Simulation summary

## reaction CO* → C* + O* on Mo(110) precovered with 2.3 acac per nm², 1.75 nm² cell, acac: acetylacetonate
RPBE//rev-vdW-DF2 results
remark: the layer has a lower arrangement that the search missed
forward activation barrier from the adsorbed reactant: 1.06 eV
reverse activation energy relative to the separately adsorbed products: 2.45 eV

## reaction Ru(Me-amd)2(CO)2* → Ru(CH3NC(CH3)NCH2)(Me-amd)(CO)2* + H* on Ru(10-15) precovered with 5.9 NH per nm², 1.69 nm² cell, Me-amd: N,N'-dimethylacetamidinate
optB88-vdW//rev-vdW-DF2 results
remark: the same calculation in rev-vdW-DF2 missed its lab check on clean surfaces' barriers; the layer rearranges into a higher form than its reference, and a lower one may exist; the search may have missed a lower arrangement of the layer
forward activation barrier from the adsorbed reactant: 0.74 eV
transition-state energy relative to the gas-phase reactant: -2.10 eV
transition-state destabilisation relative to the clean surface, both energies referenced to the gas (positive = less stable): 2.57 eV

## RhCl(CO)₂* → RhCl(CO)* + CO* on Rh(100)
optB88-vdW//rev-vdW-DF2 results
remark: the same calculation in rev-vdW-DF2 missed its lab check; it probably has a faster way to split
forward activation barrier from the adsorbed reactant: 0.04 eV
transition-state energy relative to the gas-phase reactant: -3.94 eV

## the reaction Zn(C2H5)Cl* → ZnCl* + C2H5* on Ir(111)
RPBE//rev-vdW-DF2 results
remark: a bond is so stretched that an adsorbate may be little more than its pieces
forward activation barrier from the adsorbed reactant: 0.68 eV

## reaction Hf(CH3)(NH3)Cp2* → Hf(CH3)Cp2* + NH3* on Hf/N-terminated HfN(100)
r2SCAN+rVV10//rev-vdW-DF2 results
remark: the same calculation in rev-vdW-DF2 missed its lab check
forward activation barrier from the adsorbed reactant: 0.40 eV

## dissociation of adsorbed CH₂CHNCH₂ into CH₂CHNCH* and H* on Al-terminated NiAl(100)
rev-vdW-DF2 results
remark: this method missed its lab check
forward activation barrier from the adsorbed reactant: 1.01 eV
transition-state energy relative to the gas-phase reactant: -2.39 eV

## reaction Si2H6* → 2 SiH3* on Si-terminated CoSi2(111) precovered with 3.4 acac per nm², 1.49 nm² cell, acac: acetylacetonate
rev-vdW-DF2 results
remark: this method missed its lab check on clean surfaces' barriers; the layer has a lower arrangement that the search missed; the barrier may be too high, as the path starts above the reactants' lowest state; the surface itself rearranges; the layer rearranges into a higher form than its reference, and a lower one may exist; the barrier may be too low, as DFT didn't follow the whole path
forward activation barrier from the adsorbed reactant: 1.70 eV
transition-state energy relative to the gas-phase reactant: 1.43 eV

## ZnF(a) → Zn(a) + F(a) dissociation step on the Pt(111) facet
rev-vdW-DF2 results
remark: this method missed its lab check
forward activation barrier from the adsorbed reactant: 1.24 eV

## decomposition of chemisorbed or physisorbed CH₂CH to surface-bound C₂H₂ and H on Al/Ru-terminated RuAl(110)
rev-vdW-DF2 results
remark: this method missed its lab check; the saddle is mainly another motion than the bond's breaking
forward activation barrier from the adsorbed reactant: 0.42 eV

## the reaction cyclo[CH(SiCl2)CHCHCHCH]* → (Cp)* + SiCl2* on Si-terminated HfSi(210) (axes b < c < a)
r2SCAN+rVV10//rev-vdW-DF2 results
remark: the same calculation in rev-vdW-DF2 missed its lab check
forward activation barrier from the adsorbed reactant: 0.59 eV

## reaction SiH3N(CH3)2* → N(CH3)2* + SiH3* on Si-terminated IrSi(011) (axes b < a < c) precovered with 7.6 Cl per nm², in-plane cell area 1.57 nm²
RPBE//rev-vdW-DF2 results
remark: it may split as it lands; the layer rearranges into a higher form than its reference, and a lower one may exist; the reactant is unbound in this method, so this means little
forward activation barrier from the adsorbed reactant: 3.61 eV

## formation of cyclo[CH₂CH₂CH₂CH₂CH]* and H* from cyclo[CH₂CH₂CH₂CH₂CH₂]* on the Ti₅Si₃(0001) facet with Si/Ti termination
RPBE//rev-vdW-DF2 results
remark: the program warned about an electronic state; the reactant is unbound in this method, so this means little
forward activation barrier from the adsorbed reactant: 0.28 eV

## the reaction Ni(CH2CHCH2)2* → Ni(CH2CHCH2)(CH2CHCH)* + H* on Ni/Si-terminated NiSi(111) precovered with 2.6 N(CH3)2 per nm², 1.16 nm² cell
r2SCAN+rVV10//rev-vdW-DF2 results
remark: the same calculation in rev-vdW-DF2 missed its lab check on clean surfaces' barriers; the layer rearranges into a higher form than its reference, and a lower one may exist
forward activation barrier from the adsorbed reactant: 0.72 eV

## dissociation of adsorbed SiH₂I₂ into SiHI₂* and H* on Si-terminated Mo₃Si(110) bearing 3.7 N(CH₃)₂ per nm², in-plane cell area 1.35 nm²
optB88-vdW//rev-vdW-DF2 results
remark: the same calculation in rev-vdW-DF2 missed its lab check on clean surfaces' barriers; the layer rearranges into a higher form than its reference, and a lower one may exist; the search may have missed a lower arrangement of the layer
forward activation barrier from the adsorbed reactant: 0.29 eV
reverse activation energy relative to the separately adsorbed products: 0.33 eV
transition-state destabilisation relative to the clean surface, both energies referenced to the gas (positive = less stable): 0.65 eV

## Si₃H₈* → SiH₃SiH₂SiH₂* + H* on Co/Si-terminated CoSi(100) with 1.9 Cp/nm² preadsorbed, in-plane cell area 1.56 nm²
optB88-vdW//rev-vdW-DF2 results
remark: the same calculation in rev-vdW-DF2 missed its lab check on clean surfaces' barriers; an adsorbate has partly split; an adsorbed state may be short-lived; it may split as it lands
forward activation barrier from the adsorbed reactant: 0.28 eV

## reaction Ti(CH3)Cl3* → Ti(CH3)Cl2* + Cl* on Al-terminated γ-TiAl(110) precovered with 8.8 Cl per nm², in-plane cell area 1.37 nm²
rev-vdW-DF2 results
remark: this method missed its lab check on clean surfaces' barriers; the surface itself rearranges; the layer rearranges into a lower form than its reference; an adsorbed state may be short-lived; counts from the reactant's rearranged layer; the top may be too high, as its layer is in a higher form than the reactant's; the search may have missed a lower arrangement of the layer; may include a further rebuilding of the surface; the layer is metastable; only an estimate, as no saddle converged
forward activation barrier from the adsorbed reactant: 2.66 eV